Simulation summary

At the HSE level, the (001) face of TaSi (P2₁3) (film thickness 7.5 Å) shows an average DOS within approximately ±0.2 eV of the Fermi level of 0.274 states/eV per atom. According to GGA-PBEsol, Au3InAl (P21/m) has a volume per atom of 18.6 Å³ per atom. According to GGA-PBEsol, a neutral rhodium vacancy defect (Vac_Rh) in Hf₂RhAu₃ (P4mm) (24-atom cell, chemical potentials of the pure elements) has an energy of formation of 1.86 eV. At the GGA-PBEsol level, neutral strontium on the calcium site (Sr_Ca) in Sr₂CaSbBr₃ (P4/mmm) (28-atom cell, chemical potentials of the pure elements) shows an energy of formation of -0.23 eV. According to GGA-PBEsol, SrGe₂O₅ (P1̄) has a median optical transition energy of 9.526 eV. According to r²SCAN, SrCaSO (I4₁md) (remark: doubtful: the cell and its end members may not have kept one structure) has a mixing enthalpy with respect to I41/amd SrCaO₂ and I41/amd SrCaS₂ of 151.1 meV per atom. At the MACE-MPA-0 (machine-learned potential) level, the (110) surface of Sr4ZnIn3 (P4/mmm) (13.9 Å film) shows a surface energy per unit area of 0.47 J m⁻². As measured, La2Ni7 (P63/mmc) has a formation enthalpy of -216 kJ/mol. At the GGA-PBEsol level, La2Ni7 (R-3m) shows a heat of formation of -0.31 eV atom⁻¹. At the GGA-PBEsol level, a neutral oxygen vacancy defect (Vac_O) (site 6 of 6) in Ca₄SmB₃O₁₀ (Cm) (36-atom simulation cell) shows an avg. 1NN radial relaxation around the defect (+ outward, − inward) of -0.137 angstrom and a maximum displacement of a host atom from its unrelaxed position of 0.355 angstrom. At the GGA-PBEsol level, the (100) face of V₅Mo₇ (C2/m) (film thickness 19.4 Å) shows an average DOS within approximately ±0.2 eV of the Fermi level of 0.741 states/eV per atom. According to HSE, L12 Fe₃Ge (remark: doubtful: it includes the strain energy of another functional's geometry) has a heat of formation of -0.06 eV atom⁻¹. At the GGA-PBEsol level, a substitutional lithium impurity at the sodium site (Li_Na) (site 2 of 3) in Na₂PdO₃ (C2/m) (substituted fraction x = 1/12) shows a substitution energy of -0.92 eV.